Formula	Space group	Method	Result
Ni2AgGa2	#127	r2SCAN meta-GGA	Im ε_inter at ħω = 0.5 eV 29; Im ε_inter at ħω = 0.75 eV 26; Im ε_inter at ħω = 1 eV 22; Im ε_inter at ħω = 1.25 eV 19; Im ε_inter at ħω = 1.5 eV 18; Im ε_inter at ħω = 2 eV 16
Ta6RhAu	#200	r2SCAN meta-GGA	Fermi-level DOS including spin-orbit effects 0.78 per eV per atom
KLiInI3	#11	r2SCAN+rVV10	energy above the hull (EAH) 50 meV per atom; cohesion energy 2.74 eV/atom; mass density 3.64 g/cc; formation energy with SOC -1.128 eV/atom
Ca2CrTa2O8	#2	r2SCAN+U shifted to the HSE06 gap	direct absorption onset at α = 1 μm⁻¹ 3.55 eV; calculated absorption onset energy minus bandgap 0.03 eV; direct absorption onset at α = 10 μm⁻¹ 4.35 eV; optical absorption coefficient for vertical transitions at a wavelength of 589 nm 0.00 per μm; ideal solar conversion efficiency of a 0.5 micron thick PV cell without phonon-assisted absorption 0.6 %